When ScBiS₃ (space group R3c) (biaxial ε_∥ = -1%, (0001) plane) is calculated with DFT (PBEsol), the mean electron mass is 0.66 electron masses. We ran DFT (LDA) on Cs₂YScS₄ (space group P-3m1) and found that its mean electron mass is 0.57 electron masses. When GeSi₁₃ (space group Cm) is calculated with DFT (PBEsol) (remark: doubtful), the mean electron mass is 0.26 electron masses. Experimentally, unstrained BaO (phase not stated) has an electron mass of 0.59 m_e (600 K, Hall mobility). We ran HLE16 on NiAs-type BaO (space group P63/mmc) (-3% biaxial strain in the (10-10) plane) and found that its mean electron mass is 0.69 electron masses. We ran r2SCAN+rVV10 on CO₂ (space group Pbcn) (pressure: 1.5 GPa) and found that its mean electron mass is 0.73 electron masses. When Ge₂TeS₃ (space group C2) (+0.5% [010] uniaxial strain) is calculated with revTPSS, the mean electron mass is 0.46 electron masses. When stannite Cu2CdSiTe4 (space group I-42m) is calculated with DFT (PBEsol) (remark: doubtful), the mean electron mass is 0.05 electron masses. When Ba₂SrSn₂O₇ (space group I4/mmm) is calculated with DFT (r2SCAN), the mean electron mass is 0.36 electron masses. When C₁₀H₁₀FeN₄O₁₀ (space group P-1) is calculated with mTASK (remark: doubtful), the mean electron mass is 5.55 electron masses. When RbAgHgTe₂ (space group I-4m2) is calculated with DFT (r2SCAN), the mean electron mass is 0.11 electron masses. When ZnAl₄As₄S (space group R3m) is calculated with vdW-DF, the mean electron mass is 0.19 electron masses. When CaGaNO (space group Pca2₁) is calculated with DFT (r2SCAN), the mean electron mass is 0.32 electron masses. We ran TASK on CaZn₂O₃ (space group Immm) and found that its mean electron mass is 0.35 electron masses. In the lab, unstrained SiC (phase not stated) shows an electron mass of 0.6 m_e (mean value). When SiC (space group P3m1) (-1% [1-100] uniaxial strain) is calculated with mBJ, the mean electron mass is 0.39 electron masses. When C₈O₄S₂ (space group Pnnm) (in the C₈O₄Se₂ lattice) is calculated with r2SCAN+D3(BJ) (remark: doubtful), the mean electron mass is 2.94 electron masses. When K₂H₂Te (space group C2/c) is calculated with sX-LDA, the mean electron mass is 0.47 electron masses. We ran HSE06+D3(BJ) on C₁₂H₁₀Cl₂HgN₂O₄ (space group P-1) (pressure: 0.5 GPa) and found that its mean electron mass is 4.31 electron masses. We ran WC on SnBi₄S₇ (space group Cm) (-3% [100] uniaxial strain) and found that its mean electron mass is 0.22 electron masses. We ran DFT (PBEsol) on Pb₂GaO₃Br (space group P4/nmm) (pressure: 9 GPa) and found that its mean electron mass is 0.30 electron masses. We ran DFT (r2SCAN) on Mg₄SiGe₃N₈ (space group P-4) and found that its mean electron mass is 0.28 electron masses. We ran mTASK on LuAl₂GaN₄ (space group Cmmm) and found that its mean electron mass is 0.38 electron masses. When Ga₃Al₂N₂P₃ (space group Cm) is calculated with TASK, the mean electron mass is 0.23 electron masses. When In3GaAl6As6Sb4 (space group C2) is calculated with DFT (r2SCAN), the mean electron mass is 0.09 electron masses. When BaCaV₂O₇ (space group C2) is calculated with r2SCAN+D3(BJ)-ATM (remark: doubtful), the mean electron mass is 3.22 electron masses. When CdI2-type HfSe₂ (-1.5% [0001] uniaxial strain) is calculated with r2SCAN+D3(BJ), the mean electron mass is 0.49 electron masses. We ran EV93 on C₂H₂Cl₄ (space group P2₁/c) (remark: doubtful) and found that its mean electron mass is 4.57 electron masses. When Ge₂ZrSnO₆ (space group Pm) is calculated with DFT (r2SCAN), the mean electron mass is 1.29 electron masses. We ran r2SCAN+rVV10 on Sn₃Sc₆Te₁₁Se (space group Cm) (remark: doubtful) and found that its mean electron mass is 1.41 electron masses. We ran DFT (r2SCAN) on CdBe₂HgS₄ (space group I-42m) and found that its mean electron mass is 0.23 electron masses. We ran SCAN on Sr₆TeS₄Se (space group C2/m) (pressure: 1.5 GPa) (remark: doubtful) and found that its mean electron mass is 0.40 electron masses. We ran DFT (r2SCAN) on Mg₃MoO₆ (space group C2/m) and found that its mean electron mass is 1.31 electron masses. We ran DFT (r2SCAN) on calcite-type FeBO₃ (remark: doubtful) and found that its mean electron mass is 3.70 electron masses.